compound  symmetry  system  functional  remark  result
extra Sb atom in OSG (SiCOH) in which one quarter of the bridges are CH2  -  charge 0, mean over cells' lowest sites  r²SCAN+rVV10 on r²SCAN geometries  not checked against measurements; the glass is a bond-switching model  solution energy (against bulk Sb) 1.92 eV; solution energy (against a free Sb atom) -0.87 eV
an extra Ru atom in hydrogenated amorphous silicon nitride (SiN:H) with 20% H  -  charge -1, Fermi level at mid-gap, mean over cells' lowest sites  r²SCAN+rVV10 on r²SCAN geometries  not checked against measurements; the glass is a bond-switching model; the glass settled further in some cells  solution energy (against bulk Ru) 2.32 eV; solution energy (against a free Ru atom) -4.35 eV
a-Ga2O3  -  one H2O molecule, at one cell's lowest site, centred 2.59 Å from the nearest atom of the undisturbed glass, closest contact H to O 1.43 Å  rev-vdW-DF2 on r²SCAN+rVV10 geometries  not checked against measurements; a learned potential made the glass; bonds of the glass change; for the intact gas, which may also react with the glass  solution energy (from the free gas, negative if bound) -0.81 eV
hydrogenated amorphous silicon nitride (SiN:H) with 20% H (modelled as Si44N62H26)  -  one H2 molecule, at one cell's lowest site, centred 2.2 Å from the nearest atom of the undisturbed glass, closest contact H to H 2.15 Å  PBE0-D3(BJ) on r²SCAN+rVV10 geometries  not checked against measurements; the glass is a bond-switching model  solution energy (from the free gas, negative if bound) -0.05 eV
an extra Ru atom in hydrogenated amorphous silicon carbonitride (SiCN:H) with 21% H  -  charge -1, Fermi level at mid-gap, mean over cells' lowest sites  DD-PBE0 on r²SCAN geometries  not checked against measurements; the glass is a bond-switching model; the guest binds to a flaw of the glass in some cells; the glass settled further in some cells  solution energy (against a free Ru atom) -5.18 eV
Ta2N  P-31m  interstitial Ru  PBEsol on r²SCAN geometries  not checked against measurements; a lower, disordered structure isn't counted  solution energy (against bulk Ru) 6.82 eV
Al1 Ir1  Pm-3m  O bound to the Ir vacancy, O next to 4 Al and 1 Ir, including the vacancy's formation, O taken from O2 gas, removed Ir referred to the pure element  PBEsol on rescaled r²SCAN geometries  not checked against measurements; the real crystal is probably full of vacancies, unlike this ideal one  solution energy (without zero-point energy) -1.17 eV; solution energy (with zero-point energy from r2SCAN) -1.15 eV
Ir  Fm-3m  interstitial He, most stable site, He next to 4 Ir, He taken from He gas  r2SCAN  not checked against measurements  solution energy (without zero-point energy) 6.65 eV; solution energy (with zero-point energy) 6.76 eV
Ni2 Si1  Pnma  C bound to the Ni vacancy, the lowest of the inequivalent Ni sites, C next to 3 Ni and 3 Si, including the vacancy's formation, C taken from diamond, removed Ni referred to the pure element  RPBE on rescaled r²SCAN geometries  not checked against measurements  solution energy (without zero-point energy) 3.49 eV
amorphous SiOCN with 11 at.% H (Si40O40N18C10H14 model)  -  one Xe atom, at one cell's lowest site, centred 2.82 Å from the nearest atom of the undisturbed glass, closest contact Xe to H 2.84 Å  r²SCAN+rVV10  not checked against measurements; the glass is a bond-switching model  solution energy (from the free gas, negative if bound) -0.20 eV; zero-point correction to the solution energy 0.01 eV
N1 Zr1  Fm-3m  interstitial tin  optB86b-vdW on r²SCAN geometries  not checked against measurements; it pushes an atom of N off its site  solution energy (against bulk Sn) 12.17 eV
an extra Ru atom in amorphous Ga2O3  -  charge +1, Fermi level at mid-gap, mean over cells' lowest sites  HSE06 on r²SCAN geometries  not checked against measurements; a learned potential made the glass; an electronic state is unsure  solution energy (against a free Ru atom) -4.46 eV
Al  Fm-3m  interstitial fluorine, most stable site, F next to 4 Al, F taken from HF with release of H2  RPBE on rescaled r²SCAN geometries  not checked against measurements  solution energy (without zero-point energy) 0.96 eV; solution energy (with zero-point energy from r2SCAN) 0.89 eV
CuAl2  I4/mcm  interstitial S, most stable site, S next to 4 Al, S taken from S2 gas  PBEsol on rescaled r²SCAN geometries  not checked against measurements  solution energy (without zero-point energy) -0.34 eV; solution energy (with zero-point energy from r2SCAN) -0.31 eV
hydrogenated a-SiCN containing 39 atom % H (Si36N22C28H54 supercell)  -  one He atom, at one cell's lowest site, centred 2.29 Å from the nearest atom of the undisturbed glass, closest contact He to H 2.30 Å  r²SCAN on r²SCAN+rVV10 geometries  not checked against measurements; the glass is a bond-switching model  solution energy (from the free gas, negative if bound) 0.01 eV
amorphous SiO2 structure of typical density obtained via bond-switching moves  -  one CO2 molecule, at one cell's lowest site, centred 2.68 Å from the nearest atom of the undisturbed glass, closest contact C to O 2.73 Å  r²SCAN+rVV10  not checked against measurements; the glass is a bond-switching model  solution energy (from the free gas, negative if bound) -0.57 eV; zero-point correction to the solution energy 0.03 eV
Ru2Al3  I4/mmm  O trapped at a vacancy of Ru, O next to 5 Al, including the vacancy's formation, O taken from O2 gas, removed Ru referred to the pure element  PBEsol on rescaled r²SCAN geometries  not checked against measurements  solution energy (without zero-point energy) -1.35 eV; solution energy (with zero-point energy from r2SCAN) -1.32 eV
porous organosilicate glass (SiCOH) with two methyl groups to three Si (modelled as Si27C18O45H54)  -  one Cl2 molecule, at one cell's lowest site, centred 3.2 Å from the nearest atom of the undisturbed glass, closest contact Cl to H 2.79 Å  rev-vdW-DF2 on r²SCAN+rVV10 geometries  not checked against measurements; the glass is a bond-switching model; for the intact gas, which may also react with the glass  solution energy (from the free gas, negative if bound) -0.47 eV
HfN  Fm-3m  interstitial Pt  r2SCAN  not checked against measurements; it pushes an atom of N off its site  solution energy (against bulk Pt) 8.59 eV
extra bismuth atom in organosilicate glass (SiCOH) in which every Si bears one methyl group  -  charge +1, Fermi level at mid-gap, mean over cells' lowest sites  HSE06 on r²SCAN geometries  not checked against measurements; the glass is a bond-switching model  solution energy (against a free Bi atom) 0.80 eV
an extra K atom in amorphous MgSiO3  -  charge +1, Fermi level at mid-gap, mean over cells' lowest sites  PBEsol on r²SCAN geometries  not checked against measurements; a learned potential made the glass; the glass settled further in some cells  solution energy (against bulk K) -2.25 eV; solution energy (against a free K atom) -3.18 eV
a-TiO2  -  one Ar atom, at one cell's lowest site, centred 2.5 Å from the nearest atom of the undisturbed glass, closest contact Ar to O 2.78 Å  r²SCAN on r²SCAN+rVV10 geometries  not checked against measurements; a learned potential made the glass  solution energy (from the free gas, negative if bound) 0.70 eV
a-SiOₓ (x = 1.75, Si40O70 model)  -  one Ar atom, at one cell's lowest site, centred 3.38 Å from the nearest atom of the undisturbed glass, closest contact Ar to O 3.41 Å  PBE0-D3(BJ) on r²SCAN+rVV10 geometries  not checked against measurements; the glass is a bond-switching model  solution energy (from the free gas, negative if bound) -0.26 eV
Pt  Fm-3m  B trapped at a vacancy, B next to 5 Pt, including the vacancy's formation, B taken from B2H6 with release of H2  r2SCAN  not checked against measurements; run without spin, though r2SCAN would give the crystal moments  solution energy (without zero-point energy) 0.17 eV; solution energy (with zero-point energy) -0.17 eV